Simulation summary

## InGaZnO4 with an amorphous structure, In atom (bonded to 5 O at 2.05 to 2.20 Å), defect-free, quenched sample 5
r²SCAN results
remark: such values missed their lab check, which had only other elements; a learned potential made the glass
C_Q (e²qQ/h) of ¹¹⁵In: -102 MHz
electric field gradient asymmetry parameter: 0.70

## amorphous SiO2 with 4.1 OH per nm², Si atom (in H3OSi; bonded to 2 H and O, and to O of the surface) of the adsorbed product of the step O-SiH2I* + H2O → O-SiH2(OH)* + HI (earlier: SiH2I2 binds at O-H and loses I as HI), coverage 0.69 per nm²
r2SCAN ΔSCF on r2SCAN+rVV10 geometries results
remark: not checked against measurements; one small patch, and a learned potential made the glass; the surface is metastable, as it has a lower form; the product may have lower forms
Si 2p3/2 CLS (reference: Si bonded to 2 H and 2 I in SiH2I2 gas): -0.13 eV
initial-state Si 2p3/2 binding-energy shift vs. Si bound to 2 H and 2 I in SiH2I2(g): -0.57 eV
Si 2p3/2 XPS shift, final-state part (ref. Si bonded to 2 H and 2 I in SiH2I2 gas): 0.44 eV